Computed values

Calculations on a substitutional Au dopant complexed with vanadium at an interstitial site in silicon-I (net magnetization 2 μB (q = 0), 3 μB (q = -1)) with HSE06 yield a transition level ε(0/-1) measured from the VBM of 0.73 eV and a transition level ε(0/-1) measured down from the CBM of 0.41 eV.
With DD-r²SCAN, we obtain for C on Si's site next to Ga on Si's site in α-quartz SiO2 [P3221] (in its lowest form at each charge) (remark: its two charges lie on unlike sites or axes; not checked against measurements) a transition level ε(0/-1) measured from the VBM of 3.98 eV, a d(ET − EV)/dp, 0/-1 level of -111 meV/GPa and a pressure dependence of the (0/-1) level depth below EC, d(EC − ET)/dP of 240 meV/GPa.
With HISS, we obtain for As on Si's site next to Cl on C's site in 4H-SiC [P63mc] (on the hexagonal site of Si and the quasi-cubic site of C, net spin 0 μB at charge +2 and 1 μB at charge +1, in a metastable form at charge +1) (remark: this method missed its lab check) a transition level ε(+2/+1) measured from the VBM of 2.76 eV and a transition level ε(+2/+1) measured down from the CBM of 0.92 eV.
Calculations on an In substitutional on Hf complexed with a S substitutional on O in monoclinic hafnia (most stable configuration of each charge state) with DD-r²SCAN (remark: not checked against measurements) yield a transition level ε(+1/-1) measured from the VBM of 2.57 eV, a d(ET − EV)/dp, +1/-1 level of -1 meV/GPa and a pressure dependence of the (+1/-1) level depth below EC, d(EC − ET)/dP of 9 meV/GPa.
With DD-r²SCAN, we obtain for a Mg substitutional on Ge in alpha-quartz germania [P3_121, trigonal] (spin-polarized, total moment 0 μB at charge state 0 and 1 μB at charge state -1, not the lowest-energy structure but a metastable one at charge state -1) (remark: it has rearranged away from the named sites) a transition level ε(0/-1) measured from the VBM of 6.68 eV and a transition level ε(0/-1) measured down from the CBM of 1.14 eV.